{"formula": "amorphous oxide of In and Zn in the atomic ratio 1:3", "case": "Zn atom (neighbours O at 1.97, 1.98, 1.99 and 2.04 Å; H at 1.76 Å; nearest metal Zn at 2.77 Å; 1.76 Å from the defect) at interstitial H (charge 0; as H on metal; nearest metals Zn at 1.8 Å, Zn at 1.8 Å, Zn at 2.4 Å, Zn at 3.0 Å and Zn at 3.1 Å)", "xc": "LAK on r²SCAN geometries", "remark": "a learned potential made the glass; the structure isn't a minimum in HSE06; the isotropic part lacks core polarization; this form is never the stable one in HSE06", "isotropic ⁶⁷Zn hyperfine coupling [MHz]": -51.5, "principal ⁶⁷Zn hyperfine value (smallest in size) [MHz]": -34.4, "principal ⁶⁷Zn hyperfine value (middle in size) [MHz]": -52.0, "principal ⁶⁷Zn hyperfine value (largest in size) [MHz]": -68.2}
{"formula": "amorphous 2:1:3 indium-gallium-zinc oxide", "case": "Zn atom (neighbours O at 1.93, 1.93, 1.98 and 2.01 Å; nearest metal Zn at 2.84 Å; 4.86 Å from the defect) at an O vacancy (charge +1; the missing O was bonded to 1 In and 2 Zn; nearest metals In at 1.4 Å, Zn at 2.5 Å, Zn at 2.8 Å, In at 3.0 Å and Zn at 3.2 Å)", "xc": "LAK on r²SCAN geometries", "remark": "not checked against measurements; a learned potential made the glass; the isotropic part lacks core polarization; this form is never the stable one in HSE06", "isotropic ⁶⁷Zn hyperfine coupling [MHz]": 17.5, "principal ⁶⁷Zn hyperfine value (smallest in size) [MHz]": 16.0, "principal ⁶⁷Zn hyperfine value (middle in size) [MHz]": 16.2, "principal ⁶⁷Zn hyperfine value (largest in size) [MHz]": 20.5}
{"formula": "amorphous In-Ga-Zn oxide (In:Ga:Zn = 1:3:2)", "case": "Zn atom (neighbours O at 1.88, 1.94, 1.95 and 2.36 Å; nearest metal Ga at 2.96 Å; 4.4 Å from the defect) at an O vacancy (charge +1; the missing O was bonded to 3 Ga; nearest metals Ga at 1.9 Å, Ga at 1.9 Å, Ga at 2.1 Å, Ga at 3.5 Å and Ga at 3.6 Å)", "xc": "LAK on r²SCAN geometries", "remark": "not checked against measurements; a learned potential made the glass; the isotropic part lacks core polarization; this form is never the stable one in HSE06", "isotropic ⁶⁷Zn hyperfine coupling [MHz]": 17.9, "principal ⁶⁷Zn hyperfine value (smallest in size) [MHz]": 16.9, "principal ⁶⁷Zn hyperfine value (middle in size) [MHz]": 17.7, "principal ⁶⁷Zn hyperfine value (largest in size) [MHz]": 19.1}
{"formula": "amorphous 1:1:2 indium-gallium-zinc oxide", "case": "Zn atom (neighbours O at 1.89, 1.89 and 1.98 Å; nearest metal Zn at 2.65 Å; 4.63 Å from the defect) at an O vacancy holding one H (charge 0; as H on metal; the missing O was bonded to 1 In, 1 Ga and 2 Zn; nearest metals Zn at 1.9 Å, Ga at 2.0 Å, In at 2.1 Å, Zn at 2.3 Å and Zn at 3.4 Å)", "xc": "r2SCAN meta-GGA", "remark": "not checked against measurements; a learned potential made the glass; it may ionize in a larger cell; the isotropic part lacks core polarization; this form is never the stable one in HSE06", "isotropic ⁶⁷Zn hyperfine coupling [MHz]": 75.7, "principal ⁶⁷Zn hyperfine value (smallest in size) [MHz]": 68.6, "principal ⁶⁷Zn hyperfine value (middle in size) [MHz]": 69.7, "principal ⁶⁷Zn hyperfine value (largest in size) [MHz]": 88.6}
{"formula": "amorphous 2:1:1 indium-gallium-zinc oxide", "case": "Zn atom (neighbours O at 1.94, 2.02 and 2.02 Å; nearest metal Zn at 2.88 Å; 1.87 Å from the defect) with the most spin in its sphere at an O vacancy (charge +1; the missing O was bonded to 2 In and 2 Zn; nearest metals Zn at 1.9 Å, Zn at 2.0 Å, In at 2.4 Å, In at 2.5 Å and Ga at 3.3 Å)", "xc": "HSE06 on r²SCAN geometries", "remark": "not checked against measurements; a learned potential made the glass; it may ionize in a larger cell; the isotropic part lacks core polarization; this form is never the stable one in HSE06", "isotropic ⁶⁷Zn hyperfine coupling [MHz]": 367, "principal ⁶⁷Zn hyperfine value (smallest in size) [MHz]": 360, "principal ⁶⁷Zn hyperfine value (middle in size) [MHz]": 360, "principal ⁶⁷Zn hyperfine value (largest in size) [MHz]": 382}
{"formula": "amorphous Ga-Zn oxide (Ga:Zn = 1:1)", "case": "Zn atom (neighbours O at 1.92, 1.93, 1.97 and 2.02 Å; nearest metal Ga at 2.93 Å; 4.9 Å from the defect) at an O vacancy holding one H (charge 0; as H on metal; the missing O was bonded to 2 Ga and 1 Zn; nearest metals Ga at 1.9 Å, Ga at 1.9 Å, Zn at 2.0 Å, Ga at 3.6 Å and Ga at 3.6 Å)", "xc": "LAK on r²SCAN geometries", "remark": "not checked against measurements; a learned potential made the glass; it may ionize in a larger cell; the isotropic part lacks core polarization; this form is never the stable one in HSE06", "isotropic ⁶⁷Zn hyperfine coupling [MHz]": 15.4, "principal ⁶⁷Zn hyperfine value (smallest in size) [MHz]": 14.4, "principal ⁶⁷Zn hyperfine value (middle in size) [MHz]": 15.1, "principal ⁶⁷Zn hyperfine value (largest in size) [MHz]": 16.7}
{"formula": "amorphous oxide of In and Zn in the atomic ratio 2:1", "case": "Zn atom (neighbours O at 1.86, 1.98, 2.03 and 2.15 Å; H at 1.75 Å; nearest metal Zn at 3.04 Å; 1.75 Å from the defect) at interstitial H (charge 0; as H on metal; nearest metals Zn at 1.7 Å, In at 2.1 Å, Zn at 3.0 Å, Zn at 3.3 Å and In at 3.4 Å)", "xc": "r2SCAN meta-GGA", "remark": "a learned potential made the glass; the structure isn't a minimum in HSE06; the isotropic part lacks core polarization; this form is never the stable one in HSE06", "isotropic ⁶⁷Zn hyperfine coupling [MHz]": -76.0, "principal ⁶⁷Zn hyperfine value (smallest in size) [MHz]": -62.0, "principal ⁶⁷Zn hyperfine value (middle in size) [MHz]": -68.0, "principal ⁶⁷Zn hyperfine value (largest in size) [MHz]": -97.0}
{"formula": "amorphous oxide of Ga and Zn in the atomic ratio 1:5", "case": "Zn atom (neighbours O at 1.91, 1.92 and 1.95 Å; nearest metal Zn at 2.89 Å; 1.85 Å from the defect) at an O vacancy (charge +1; the missing O was bonded to 1 Ga and 2 Zn; nearest metals Ga at 1.7 Å, Zn at 1.9 Å, Zn at 2.0 Å, Ga at 3.1 Å and Zn at 3.2 Å)", "xc": "r2SCAN meta-GGA", "remark": "not checked against measurements; a learned potential made the glass; the isotropic part lacks core polarization; this form is never the stable one in HSE06", "isotropic ⁶⁷Zn hyperfine coupling [MHz]": 32.6, "principal ⁶⁷Zn hyperfine value (smallest in size) [MHz]": 26.2, "principal ⁶⁷Zn hyperfine value (middle in size) [MHz]": 27.9, "principal ⁶⁷Zn hyperfine value (largest in size) [MHz]": 43.6}
{"formula": "amorphous oxide of In and Zn in the atomic ratio 1:2", "case": "Zn atom (neighbours O at 1.90, 1.96 and 1.99 Å; nearest metal Zn at 2.79 Å; 1.69 Å from the defect) at an O vacancy (charge +1; the missing O was bonded to 1 In and 3 Zn; nearest metals Zn at 1.7 Å, In at 1.8 Å, Zn at 2.2 Å, Zn at 2.7 Å and In at 3.2 Å)", "xc": "r2SCAN meta-GGA", "remark": "not checked against measurements; a learned potential made the glass; it may ionize in a larger cell; the isotropic part lacks core polarization; this form is never the stable one in HSE06", "isotropic ⁶⁷Zn hyperfine coupling [MHz]": 194, "principal ⁶⁷Zn hyperfine value (smallest in size) [MHz]": 184, "principal ⁶⁷Zn hyperfine value (middle in size) [MHz]": 188, "principal ⁶⁷Zn hyperfine value (largest in size) [MHz]": 209}
{"formula": "amorphous In-Zn oxide (In:Zn = 1:1)", "case": "Zn atom (neighbours O at 1.96, 2.02 and 2.04 Å; nearest metal Zn at 2.78 Å; 1.72 Å from the defect) with the most spin in its sphere at an O vacancy (charge +1; the missing O was bonded to 1 In and 2 Zn; nearest metals Zn at 1.7 Å, Zn at 1.9 Å, In at 2.4 Å, In at 3.4 Å and Zn at 3.6 Å)", "xc": "HSE06 on r²SCAN geometries", "remark": "not checked against measurements; a learned potential made the glass; it may ionize in a larger cell; the isotropic part lacks core polarization; this form is never the stable one in HSE06", "isotropic ⁶⁷Zn hyperfine coupling [MHz]": 394, "principal ⁶⁷Zn hyperfine value (smallest in size) [MHz]": 383, "principal ⁶⁷Zn hyperfine value (middle in size) [MHz]": 384, "principal ⁶⁷Zn hyperfine value (largest in size) [MHz]": 416}
{"formula": "amorphous InGaZnO4 of low density (5.24 g/cm³)", "case": "Zn atom (neighbours O at 1.86, 1.96 and 1.98 Å; nearest metal Zn at 2.87 Å; 2.13 Å from the defect) at an O vacancy (charge +1; the missing O was bonded to 1 In, 1 Ga and 1 Zn; nearest metals In at 1.8 Å, Zn at 2.1 Å, Ga at 2.8 Å, In at 3.0 Å and Ga at 3.3 Å)", "xc": "LAK on r²SCAN geometries", "remark": "not checked against measurements; a learned potential made the glass; the isotropic part lacks core polarization; this form is never the stable one in HSE06", "isotropic ⁶⁷Zn hyperfine coupling [MHz]": -0.3, "principal ⁶⁷Zn hyperfine value (smallest in size) [MHz]": -1.1, "principal ⁶⁷Zn hyperfine value (middle in size) [MHz]": -3.2, "principal ⁶⁷Zn hyperfine value (largest in size) [MHz]": 3.4}
{"formula": "amorphous 1:3:6 indium-gallium-zinc oxide", "case": "Zn atom (neighbours O at 1.92, 2.00 and 2.07 Å; nearest metal Ga at 2.89 Å; 1.8 Å from the defect) with the most spin in its sphere at an O vacancy (charge +1; the missing O was bonded to 1 In, 1 Ga and 2 Zn; nearest metals Zn at 1.8 Å, Zn at 1.9 Å, Ga at 2.3 Å, In at 2.5 Å and Zn at 2.8 Å)", "xc": "LAK on r²SCAN geometries", "remark": "not checked against measurements; a learned potential made the glass; the isotropic part lacks core polarization; this form is never the stable one in HSE06", "isotropic ⁶⁷Zn hyperfine coupling [MHz]": 285, "principal ⁶⁷Zn hyperfine value (smallest in size) [MHz]": 274, "principal ⁶⁷Zn hyperfine value (middle in size) [MHz]": 276, "principal ⁶⁷Zn hyperfine value (largest in size) [MHz]": 303}
{"formula": "amorphous oxide of In and Zn in the atomic ratio 1:5", "case": "Zn atom (neighbours O at 1.92, 1.99 and 2.06 Å; nearest metal Zn at 2.99 Å; 1.9 Å from the defect) at an O vacancy (charge +1; the missing O was bonded to 4 Zn; nearest metals Zn at 1.8 Å, Zn at 1.9 Å, Zn at 2.0 Å, Zn at 2.5 Å and Zn at 3.2 Å)", "xc": "HSE06 on r²SCAN geometries", "remark": "not checked against measurements; a learned potential made the glass; the isotropic part lacks core polarization; this form is never the stable one in HSE06", "isotropic ⁶⁷Zn hyperfine coupling [MHz]": 128, "principal ⁶⁷Zn hyperfine value (smallest in size) [MHz]": 119, "principal ⁶⁷Zn hyperfine value (middle in size) [MHz]": 121, "principal ⁶⁷Zn hyperfine value (largest in size) [MHz]": 142}
{"formula": "amorphous 4:2:3 indium-gallium-zinc oxide", "case": "Zn atom (neighbours O at 1.87, 1.93, 2.01 and 2.03 Å; nearest metal Zn at 2.97 Å; 4.43 Å from the defect) at an O vacancy (charge +1; the missing O was bonded to 1 In, 1 Ga and 1 Zn; nearest metals Ga at 1.7 Å, In at 2.3 Å, Zn at 2.4 Å, In at 2.9 Å and Zn at 3.2 Å)", "xc": "HSE06 on r²SCAN geometries", "remark": "not checked against measurements; a learned potential made the glass; it may ionize in a larger cell; the isotropic part lacks core polarization; this form is never the stable one in HSE06", "isotropic ⁶⁷Zn hyperfine coupling [MHz]": 11.2, "principal ⁶⁷Zn hyperfine value (smallest in size) [MHz]": 10.5, "principal ⁶⁷Zn hyperfine value (middle in size) [MHz]": 10.6, "principal ⁶⁷Zn hyperfine value (largest in size) [MHz]": 12.4}
{"formula": "amorphous In-Ga-Zn oxide (In:Ga:Zn = 1:2:1)", "case": "Zn atom (neighbours O at 1.98, 1.99, 2.00, 2.23 and 2.34 Å; nearest metal Zn at 2.94 Å; 4.29 Å from the defect) at interstitial H (charge 0; as H on metal; nearest metals Zn at 1.7 Å, Ga at 2.3 Å, Ga at 2.6 Å, Ga at 2.9 Å and Ga at 3.0 Å)", "xc": "LAK on r²SCAN geometries", "remark": "a learned potential made the glass; the isotropic part lacks core polarization; this form is never the stable one in HSE06", "isotropic ⁶⁷Zn hyperfine coupling [MHz]": 6.4, "principal ⁶⁷Zn hyperfine value (smallest in size) [MHz]": 5.0, "principal ⁶⁷Zn hyperfine value (middle in size) [MHz]": 6.0, "principal ⁶⁷Zn hyperfine value (largest in size) [MHz]": 8.3}
{"formula": "amorphous 1:1:4 indium-gallium-zinc oxide", "case": "Zn atom (neighbours O at 1.94, 1.97 and 2.00 Å; nearest metal Zn at 2.95 Å; 1.91 Å from the defect) with the most spin in its sphere at an O vacancy (charge +1; the missing O was bonded to 4 Zn; nearest metals Zn at 1.8 Å, Zn at 1.9 Å, Zn at 2.0 Å, Zn at 3.0 Å and Zn at 3.3 Å)", "xc": "LAK on r²SCAN geometries", "remark": "not checked against measurements; a learned potential made the glass; it may ionize in a larger cell; the isotropic part lacks core polarization; this form is never the stable one in HSE06", "isotropic ⁶⁷Zn hyperfine coupling [MHz]": 441, "principal ⁶⁷Zn hyperfine value (smallest in size) [MHz]": 431, "principal ⁶⁷Zn hyperfine value (middle in size) [MHz]": 432, "principal ⁶⁷Zn hyperfine value (largest in size) [MHz]": 460}
{"formula": "amorphous oxide of Ga and Zn in the atomic ratio 2:1", "case": "Zn atom (neighbours O at 1.93, 1.97 and 1.99 Å; nearest metal Ga at 2.96 Å; 1.99 Å from the defect) at an O vacancy (charge +1; the missing O was bonded to 2 Ga and 1 Zn; nearest metals Ga at 1.9 Å, Zn at 2.0 Å, Ga at 2.2 Å, Ga at 3.2 Å and Ga at 3.5 Å)", "xc": "r2SCAN meta-GGA", "remark": "not checked against measurements; a learned potential made the glass; the isotropic part lacks core polarization; this form is never the stable one in HSE06", "isotropic ⁶⁷Zn hyperfine coupling [MHz]": 40.6, "principal ⁶⁷Zn hyperfine value (smallest in size) [MHz]": 35.1, "principal ⁶⁷Zn hyperfine value (middle in size) [MHz]": 37.0, "principal ⁶⁷Zn hyperfine value (largest in size) [MHz]": 49.9}
{"formula": "amorphous 2:1:2 indium-gallium-zinc oxide", "case": "Zn atom (neighbours O at 1.95, 1.97 and 2.04 Å; nearest metal Zn at 2.82 Å; 1.81 Å from the defect) with the most spin in its sphere at an O vacancy (charge +1; the missing O was bonded to 2 In and 2 Zn; nearest metals Zn at 1.8 Å, Zn at 1.9 Å, In at 2.2 Å, In at 2.6 Å and Ga at 3.3 Å)", "xc": "LAK on r²SCAN geometries", "remark": "not checked against measurements; a learned potential made the glass; it may ionize in a larger cell; the isotropic part lacks core polarization; this form is never the stable one in HSE06", "isotropic ⁶⁷Zn hyperfine coupling [MHz]": 223, "principal ⁶⁷Zn hyperfine value (smallest in size) [MHz]": 212, "principal ⁶⁷Zn hyperfine value (middle in size) [MHz]": 215, "principal ⁶⁷Zn hyperfine value (largest in size) [MHz]": 241}
{"formula": "amorphous 5:1:6 indium-gallium-zinc oxide", "case": "Zn atom (neighbours O at 1.89, 1.96 and 2.06 Å; H at 1.63 Å; nearest metal Zn at 2.79 Å; 1.63 Å from the defect) at interstitial H (charge 0; as H on metal; nearest metals Zn at 1.6 Å, Zn at 1.8 Å, Zn at 2.4 Å, Zn at 3.2 Å and Zn at 3.3 Å)", "xc": "HSE06 on r²SCAN geometries", "remark": "a learned potential made the glass; the structure isn't a minimum in HSE06; the isotropic part lacks core polarization; this form is never the stable one in HSE06", "isotropic ⁶⁷Zn hyperfine coupling [MHz]": 34.9, "principal ⁶⁷Zn hyperfine value (smallest in size) [MHz]": 25.7, "principal ⁶⁷Zn hyperfine value (middle in size) [MHz]": 28.8, "principal ⁶⁷Zn hyperfine value (largest in size) [MHz]": 50.2}
{"formula": "amorphous oxide of Ga and Zn in the atomic ratio 1:2", "case": "Zn atom (neighbours O at 1.91, 1.95, 2.20 and 2.27 Å; nearest metal Zn at 3.15 Å; 2.1 Å from the defect) at an O vacancy (charge +1; the missing O was bonded to 4 Zn; nearest metals Zn at 1.7 Å, Zn at 2.1 Å, Zn at 2.1 Å, Zn at 2.6 Å and Zn at 3.2 Å)", "xc": "HSE06 on r²SCAN geometries", "remark": "not checked against measurements; a learned potential made the glass; the isotropic part lacks core polarization; this form is never the stable one in HSE06", "isotropic ⁶⁷Zn hyperfine coupling [MHz]": 128, "principal ⁶⁷Zn hyperfine value (smallest in size) [MHz]": 123, "principal ⁶⁷Zn hyperfine value (middle in size) [MHz]": 124, "principal ⁶⁷Zn hyperfine value (largest in size) [MHz]": 137}
{"formula": "amorphous 5:1:3 indium-gallium-zinc oxide", "case": "Zn atom (neighbours O at 1.95, 1.98, 2.00 and 2.01 Å; H at 1.79 Å; nearest metal Ga at 2.84 Å; 1.79 Å from the defect) at interstitial H (charge 0; as H on metal; nearest metals Zn at 1.8 Å, In at 2.0 Å, In at 2.7 Å, Zn at 2.9 Å and Zn at 3.6 Å)", "xc": "r2SCAN meta-GGA", "remark": "a learned potential made the glass; the structure isn't a minimum in HSE06; the isotropic part lacks core polarization; this form is never the stable one in HSE06", "isotropic ⁶⁷Zn hyperfine coupling [MHz]": -52.2, "principal ⁶⁷Zn hyperfine value (smallest in size) [MHz]": -39.1, "principal ⁶⁷Zn hyperfine value (middle in size) [MHz]": -48.0, "principal ⁶⁷Zn hyperfine value (largest in size) [MHz]": -69.6}
{"formula": "amorphous Ga-Zn oxide (Ga:Zn = 5:1)", "case": "Zn atom (neighbours O at 1.99, 2.03, 2.21 and 2.42 Å; H at 1.82 Å; nearest metal Ga at 3.00 Å; 1.82 Å from the defect) at an O vacancy holding one H (charge 0; as H on metal; the missing O was bonded to 2 Ga and 1 Zn; nearest metals Ga at 1.9 Å, Ga at 2.0 Å, Zn at 2.3 Å, Ga at 3.2 Å and Ga at 3.3 Å)", "xc": "HSE06 on r²SCAN geometries", "remark": "not checked against measurements; a learned potential made the glass; it may ionize in a larger cell; the isotropic part lacks core polarization; this form is never the stable one in HSE06", "isotropic ⁶⁷Zn hyperfine coupling [MHz]": 24.9, "principal ⁶⁷Zn hyperfine value (smallest in size) [MHz]": 23.2, "principal ⁶⁷Zn hyperfine value (middle in size) [MHz]": 23.9, "principal ⁶⁷Zn hyperfine value (largest in size) [MHz]": 27.6}
{"formula": "amorphous 1:4:1 indium-gallium-zinc oxide", "case": "Zn atom (neighbours O at 1.89, 1.94, 2.07 and 2.14 Å; nearest metal Ga at 2.76 Å; 2.69 Å from the defect) at an O vacancy holding two H (charge +1; as two H on metals; the missing O was bonded to 3 Ga and 1 Zn; nearest metals Ga at 1.8 Å, Ga at 2.0 Å, Ga at 2.4 Å, Zn at 2.5 Å and Ga at 3.5 Å)", "xc": "r2SCAN meta-GGA", "remark": "a learned potential made the glass; the structure isn't a minimum in HSE06; the isotropic part lacks core polarization; this form is never the stable one in HSE06", "isotropic ⁶⁷Zn hyperfine coupling [MHz]": -6.3, "principal ⁶⁷Zn hyperfine value (smallest in size) [MHz]": -6.0, "principal ⁶⁷Zn hyperfine value (middle in size) [MHz]": -6.4, "principal ⁶⁷Zn hyperfine value (largest in size) [MHz]": -6.5}